crystal	space group	functional	remark	mixing enthalpy with respect to Amm2 InGaAs₂ and Amm2 InGaP₂ [meV/atom]
In4Ga4As3P5	Amm2	PBE+D3	doubtful: it includes the strain energy of another functional's geometry	3.474